DFT results

Within r2SCAN+rVV10, the reaction GeH4(g) → GeH3* + H* (dissociative adsorption) at the two atoms of one dimer (bare Si and bare Si) on clean Si(001)-2×1, strained by +1.5% in its plane (2.44 nm² cell) is found to have a Ge-Si internuclear distance across the new bond in the optimized product structure of 2.39 Å and a H-Si internuclear distance across the new bond in the optimized product structure of 1.49 Å.